Computed values

Q: What does HSE06 give for Bi₄I₃Br (Cm, #8) (remark: doubtful: it includes the strain energy of another functional's geometry)?
A: The mixing enthalpy with respect to C2/m BiI and C2/m BiBr is -0.159 meV/atom.

Q: What does vdW-DF-C09 give for Na₄CuPdF₈ (P1̄, #2)?
A: The net spin moment is 0.07 μB/atom.

Task: estimate the HSE03 result for FeAlGaF₉ (P3m1, #156).
Answer: net spin moment 0.42 μB/atom

Task: estimate the PBE result for the (0001) surface of Li3Al2 (R-3m) (14.1 Å film).
Answer: vacuum work function 4.18 eV

Q: What does LDA give for a sheet of HfSeTe (P3m1) (5 layers) (remark: doubtful)?
A: The vacuum work function is 5.13 eV.

In the lab, Sr2MgWO6 (I4/m) shows an optical gap of 3.6 eV (onset of absorption, approximate).
Task: estimate the r2SCAN result for Sr2MgWO6 (I4/m).
Answer: calculated energy band gap 3.39 eV

Q: What does PBEsol give for a neutral vacant tellurium site in a sheet of cupric telluride (cell size N_atoms = 32)?
A: The electronic density of states near the Fermi level (within about 0.4 eV) is 0.388 states/eV per atom.

Task: estimate the LDA result for digallium trisulfide(100) surface (Imm2, #44) (d_slab = 12.6 Å).
Answer: surface energy γ 0.60 J/m2